Calculated properties

When the V<sub>Si</sub><sup>0</sup> defect (next to 3 Ge and 1 Si) in Ge8 Si3 Sn1 [No. 8] (24-atom supercell) is calculated with r2SCAN meta-GGA, the maximum displacement of a host atom from its unrelaxed position is 2.092 Å.